{"formula": "SiOCH, modeled as methylated amorphous SiO2 with 2.8 Si-CH3 and 1.4 OH per nm²", "case": "reaction SiMe3(NHSiMe3) → hmds* + H* (by N-H scission, opening one of the surface's Si-O bonds; SiMe3(NHSiMe3) = hexamethyldisilazane), cell footprint 1.45 nm², gas pressure set to 10 Pa", "xc": "transition-state theory on ωB97M-V//r2SCAN+rVV10", "remark": "r2SCAN+rVV10 missed its lab check on sticking probabilities; a higher saddle may lie on the way; one patch of a glass that a learned potential made; the saddle may be that of another motion; the slab may have a lower form; with estimated vibrations", "log10 of the rate constant of the reaction from the adsorbed state in s⁻¹ (250 °C)": -7.8}